DFT results

Formula & Space group & Case & Method & Remark & Result \\
\hline
F replacing one Se atom in isolated 1L puckered GeSe & - & - & HSE06 & such sites, shapes and spins missed their lab check & net spin moment (charge +1) 0.0 μB; distance from the F atom to its nearest neighbour, Ge (charge +1) 1.99 Å; Bader charge of the F atom (charge +1) -0.80 e; net spin moment (charge 0) 1 μB; distance from the F atom to its nearest neighbour, Ge (charge 0) 1.81 Å; Bader charge of the F atom (charge 0) -0.79 e \\
P migration toward the Co/Si-terminated (110) face of CoSi₂ from just beneath it & - & P coverage 1.2 nm⁻², lowest-energy subsurface site (depth ≤ 2.15 Å) → lowest-energy adsorption site & RPBE on rescaled rev-vdW-DF2 geometries & not checked against measurements; the saddle leads to a state with a displaced host atom; not the effective barrier, as the route passes a lower minimum that would trap the atom & energy of the saddle point relative to the starting site (without zero-point energy) 0.12 eV \\
a single O adatom on monolayer 1T-PtS2 & - & - & r2SCAN+rVV10 & - & distance to the nearest S atom (at the easiest hop's saddle) 1.75 Å; height above the clean surface's outermost atom (at the easiest hop's saddle) 1.13 Å; Bader charge (at the easiest hop's saddle) -0.88 e; magnitude of its Hirshfeld spin moment (at the easiest hop's saddle) 0.00 μB \\
aqueous etch step in which water breaks the Si-H bond of Si(SiH₃)₂(OH)-H (cluster model for silicon) with the aid of NH₃ & - & explicit solvation by 3 further H2O, 1 mol dm⁻³ etchant, by an associative mechanism & ωB97M-V/C-PCM//B3LYP-D4 & this method missed its lab check; rough, as its top isn't a saddle & Gibbs energy barrier at 25 °C (largest rise from the reactants or any minimum reached first) 79.4 kJ/mol; log10 of the Eyring rate per bond in s⁻¹ (25 °C, 1 mol/L of etchant) -1.1 \\
rutile SnO₂ & P4₂/mnm & substitutional vanadium impurity at the Sn site, lowest formation energy configuration for each q & r²SCAN & the supercell may bias an open shell's anisotropy; not checked against measurements & slope of the formation energy with tensile biaxial strain in the (001) plane (charge -1, Fermi level at the valence band top) 35 meV/%; slope of the formation energy with tensile strain under uniaxial stress along [100] (charge -1, Fermi level at the valence band top) 7 meV/% \\
zircon-type HfSiO₄ & - & N–Si complex (NO–SiHf), net charge -1 e & r²SCAN & such values missed their lab check & initial-state O 1s binding-energy shift from the perfect crystal (one atom 1.9 Å from the defect's centre) 0.53 eV; initial-state O 1s binding-energy shift from the perfect crystal (mean over 2 atoms 2.1 Å from the defect's centre) 0.18 eV; initial-state O 1s binding-energy shift from the perfect crystal (mean over 2 atoms 2.9 Å from the defect's centre, the lower in value of 2 sorts there) -1.22 eV; initial-state O 1s binding-energy shift from the perfect crystal (one atom 2.9 Å from the defect's centre, the higher in value of 2 sorts there) -0.02 eV; initial-state O 1s binding-energy shift from the perfect crystal (mean over 2 atoms 3.2 Å from the defect's centre) -0.31 eV; initial-state O 1s binding-energy shift from the perfect crystal (one atom 3.3 Å from the defect's centre, the lower in value of 2 sorts there) -1.17 eV \\
hexagonal HfB₂ & P6/mmm & Co diffusion via vacancies, substitutional on the Hf site, paired with a Hf vacancy, chemical potentials limited by the elemental phases or spontaneous vacancy formation, competing compounds neglected & PBEsol on r2SCAN geometries & the same calculation in r2SCAN missed its lab check; may not be converged with the cell's size; an upper bound; diffusion in real samples may be far faster & activation energy of diffusion with equilibrium vacancies (Hf-rich) 9.87 eV; activation energy of diffusion with equilibrium vacancies (B-rich) 6.64 eV \\
In-Ga-Zn oxide (amorphous, 2:1:3 metal atomic ratio) & - & O atom (bonded to 2 In, 1 Ga and 1 Zn; 3.05 Å from the defect) at interstitial H (charge -1; as a hydroxyl; nearest metals Zn at 2.4 Å, Zn at 2.5 Å, Ga at 2.5 Å, In at 2.8 Å and Ga at 3.0 Å) & r²SCAN & such values missed their lab check; a learned potential made the glass; metals trap two of the electrons, and in HSE06 such forms are almost never as stable as charge +1; includes a lasting rearrangement of the glass & quadrupole coupling C_Q of ¹⁷O 2.46 MHz; field-gradient asymmetry η 0.73 \\
a Ga vacancy near the interface of SiO2 on GaN(1-100) & - & 3.4 Å into the GaN from interface 2, at a site bonded to 4 N & r²SCAN & one site in one model; the same calculation in HSE06 missed its lab check & transition level above valence band of GaN (0/-1) 1.06 eV; transition level above valence band of GaN (-1/-2) 1.46 eV; transition level above valence band of GaN (-2/-3) 2.03 eV \\
hydroxylated hexagonal La₂O₃(0001) with a surface OH concentration of 10.0 × 10¹⁴ cm⁻² & - & surface O atom (bonded to O and 5 La; 3.5 Å below the adsorbate-free surface's top heavy atom) beside reacted XeF2 (split into Xe (with no bond to the surface) and 2 × F (on La)), surface coverage 0.83 nm⁻² & r2SCAN on r2SCAN+rVV10 geometries & one of several forms of this termination; the surface is metastable, as it has a lower form; other products may be lower; a little less sure, as it converged slowly & Bader charge of O (with the core hole, counting its charge) -0.45 e \\
diamond cubic Si & - & S–S complex (SSi–SSi), total spin moment of 0 μB in the +2 charge state and 1 μB in the +1 charge state & HISS & such values missed their lab check & vertical emission energy if radiative (electron capture at charge +2) 0.33 eV; vertical photoionization energy (electron release from charge +1) 0.37 eV; vertical emission energy if radiative (hole capture at charge +1) 1.05 eV; vertical photoionization energy (hole release from charge +2) 1.09 eV \\
a free-standing (0001) film of 10 cation layers cut from wurtzite (P63mc) ZnO & - & 2×2 cell, with 1 × (O²⁻ added on the positive face and O²⁻ taken off on the negative face) per 36 Å² cell & r2SCAN+rVV10 & not checked against measurements; unsure, as the film's gap is nearly or fully closed in r2SCAN+rVV10; rough & energy of a triplet state above the singlet 1.9 eV \\
gas-phase abstraction pathway from AlF₃ + GeH₃ to AlF₂ + GeH₃F & - & - & PBE0-D3(BJ)//ωB97X-D3(BJ) & the same calculation in ωB97M-V missed its lab check on activation energies; the saddle lies below the separated products & activation enthalpy at 298 K (from separated reactants, doublet path) 41.2 kJ/mol \\
SiO₂(101) (α-cristobalite, 4.9 single silanols/nm²) & - & gain peak (mostly the antisymmetric C-H stretch of CH3 bonded to N) in the infrared difference spectrum (after less before, reacting groups only, field normal to the surface, 20 cm-1 line width) of the step O-H* + Mo(NMe2)4 → O-Mo(NMe2)3* + HNMe2, in-plane cell area of 1.6 nm² & r2SCAN+rVV10 & not checked against measurements; the product may have lower forms & infrared intensity gained (per cell, as that of one line of the same height) 5.6 km/mol \\
supported Al_5 cluster on NH₂- and NH-covered β-Si₃N₄(10-10) (4.5 and 4.5 per nm², respectively) & - & not reacted with the substrate & r2SCAN+rVV10 & this method missed its lab check; the flat form isn't level & energy of the heaped or upright form less the flat-lying form -0.31 eV \\
bare β-Ga₂O₃ (010) surface & - & Si atom (in C3H9Si; bonded to 3 C, and to O of the surface) of reacted SiMe3Cl (split into C3H9Si (on O) and Cl (on Ga)), surface coverage 0.73 nm⁻² & PBEsol ΔSCF on r2SCAN+rVV10 geometries & not checked against measurements; the surface is metastable, as it has a lower form; other products may be lower & core-level Si 2p3/2 binding-energy shift (relative to Si bonded to 3 C and Cl in gaseous SiMe3Cl) -0.14 eV \\
2H-WSe₂ & P6₃/mmc & P–vacancy complex (PSe–VW), 2H polytype, at the measured lattice, charge -1, Cs symmetry, local vibrational mode: the 2nd highest of 2 & HSE06 & the ground state's spin is unsure & harmonic wavenumber 338 cm-1 \\
tetragonal LaSi₂ & I4₁/amd & Si randomly substituted for La, 6.2 defects per 100 lattice sites, i.e. 19% of the La sublattice & LDA on PBEsol geometries & many defects may have changed form on relaxing; not fully relaxed & density of states at the Fermi level 0.51 states/(eV atom) \\
aqueous [Ga(C5H7NO4)(H2O)3]⁺ & - & octahedral, singlet, ligand bound by 1 amine N and 2 carboxyl O; ligand, in any protonation state: L-glutamate & ωB97M-V/SMD//B3LYP-D4 with no outer waters & - & lowest Wiberg bond order from Ga to the ligand's carboxyl O 0.45; highest Wiberg bond order from Ga to the ligand's carboxyl O 0.50; Wiberg bond order from Ga to the ligand's amine N 0.43; lowest Wiberg bond order from Ga to water 0.35; highest Wiberg bond order from Ga to water 0.38 \\
volume diffusion of magnesium in rhodium & - & - & GGA-PBEsol & the same calculation in r2SCAN missed its lab check & activation energy including any defect formation 3.92 eV \\
O vacancy in amorphous In2O3 (in cells of 150 atoms) & - & 7-site average, local environment of the O site: 4 In & HSE06 & a learned potential made the glass; probably too shallow; leaves out levels buried in the valence band; some of its traps are shallow in r2SCAN, and may ionise in a larger cell & filled Kohn-Sham defect level relative to the conduction band minimum (charge 0) -0.69 eV \\
SiH3SiH2SiH2 adsorbed on Si-terminated NiSi2(111) precovered with 5.2 CH2CHCH2 per nm² & - & 1.15 nm² cell & RPBE//rev-vdW-DF2 & the same calculation in rev-vdW-DF2 missed its lab check on clean surfaces; the surface itself rearranges; an adsorbed state may be short-lived; the layer has a lower arrangement that the search missed; the search may have missed a lower arrangement of the layer & change in adsorption energy from the clean surface (positive if weaker) 1.50 eV \\
hexagonal SiC (4H, P6₃mc) with 3.0×10²¹ V atoms/cm³ occupying 6.25% of the Si positions & - & periodic array of neutral dopants, site beside 4 C (quasi-cubic), at the undoped r2SCAN lattice, no spin-orbit coupling & TASK on r2SCAN geometries & not checked against measurements & mean energy of the second-lowest majority-spin V d level in the conduction band (above the valence band edge) 5.09 eV; bottom of the second-lowest majority-spin V d level in the conduction band (above the valence band edge) 4.26 eV; top of the second-lowest majority-spin V d level in the conduction band (above the valence band edge) 5.87 eV; filling of the second-lowest majority-spin V d level in the conduction band 0.0 %; share on V of the second-lowest majority-spin V d level in the conduction band 33 % \\
monoclinic ZrO2 & P21/c & Si on Zr's site next to Sr on Zr's site, charge -2, C1 symmetry, local vibrational mode: the 2nd highest of 3, mainly a stretch of O-Si & HSE06 at r2SCAN's lattice & its lab check passed, but had no case like this; the structure may be metastable in r2SCAN & harmonic wavenumber 928 cm-1 \\
elementary step CH₃OH* → CH₂OH* + H* on the Ru(10-15) surface precovered by 1.2 chd nm⁻² & - & 1.69 nm² cell, chd: 1,3-cyclohexadiene & RPBE//rev-vdW-DF2 & not checked against measurements & reaction energy (each species adsorbed separately) -0.17 eV \\
zinc-blende GaAs & F-43m & O on As's site next to S on As's site, charge +1, spin 1/2, about Cs symmetry, nucleus: As with 4 Ga at 2.45 to 2.47 Å, 10.12 Å from the atom with the most spin & r2SCAN on HSE06 geometries & this charge is never the stable one; the isotropic part lacks core polarization; in a test radical the isotropic part was over 25% off the all-electron value & isotropic ⁷⁵As hyperfine coupling a 7.32 MHz; axial ⁷⁵As hyperfine coupling b (A∥ = a + 2b) 1.73 MHz \\
gas-phase abstraction pathway from SiBr₄ + GeH₃ to SiBr₃ + GeH₃Br & - & - & ωB97X-D3(BJ) & - & activation entropy at 298 K and 1 bar (from separated reactants, doublet path) -128.3 J/(mol K); zero-point contribution to the activation enthalpy (from separated reactants, doublet path) 4.0 kJ/mol \\
Zn-substituted Si₃Ge (P-4m2, 2.08% of Si atoms replaced, dopant density 7.5×10²⁰ cm⁻³) & - & chemically ordered alloy, neutral supercell dopants, site coordinated by 2 Si + 2 Ge, host r2SCAN lattice constants, mm2 site symmetry, SOC neglected & r²SCAN & the same calculation in HSE06 missed its lab check; another form is close in energy, and other methods may prefer it & calculated change in the band gap (undoped host with as many holes in jellium) 0.031 eV; optical effective mass (undoped host with as many holes in jellium) 0.376 m_e; unscreened plasma energy (undoped host with as many holes in jellium) 2.35 eV \\
zinc-blende ZnS & F-43m & Ag on Zn's site next to interstitial H, charge 0, atom: Ag with 1 H at 2.01 Å and 3 S at 2.42 Å, part of the defect & r²SCAN & - & Bader charge of Ag (ground state) 0.34 e \\
cubic W & Pm-3n & substitutional Nb dopant (NbW), most favorable crystallographically distinct site & r²SCAN & not checked against measurements & solution energy (against bulk Nb) -0.14 eV \\
an O vacancy near the interface of amorphous Al2O3 on SnO(001) & - & 6.1 Å into the amorphous Al2O3 from interface 2, at a site bonded to 3 Al, Fermi level at the VBM of SnO, against O2 molecules & HSE06+D3(BJ) & one site in one model; a lower structure may be missing; not checked against measurements & formation energy (charge +2) 5.01 eV \\
SiCl* on Mo₃Si(110) (Si-terminated) with 8.9 C per nm² pre-adsorbed & - & in-plane cell area 1.35 nm² & rev-vdW-DF2 & this method missed its lab check on clean surfaces; the surface itself rearranges; the layer rearranges into a higher form than its reference, and a lower one may exist; may include a further rebuilding of the surface & formation energy (against SiH4(g), HCl(g) and H2(g)) -0.93 eV \\